| formula | space group | system | method | highest single-atom vibrational wavenumber with all other atoms frozen [cm⁻¹] | Einstein wavenumber along the intermediate principal axis (all other atoms fixed) [cm⁻¹] | Einstein-oscillator wavenumber ν̃_E for one atom vibrating along its axis of smallest force constant in an otherwise rigid lattice [cm⁻¹] |
|---|---|---|---|---|---|---|
| α-Al₂O₃ | R3̄c, no. 167 | Cl on the O site, charge +1, C2 symmetry, atom: the defect's Cl, with 4 Al and 2 O as neighbours | r²SCAN | 485 | 414 | 280 |
| 4H-CSi | P6₃mc, no. 186 | pair made of F on the C site and a vacancy on the Si sublattice, 4H polytype, charge 0, C1 but nearly Cs symmetry, atom: the defect's F, with 3 Si as neighbours | r²SCAN | 299 | 233 | 229 |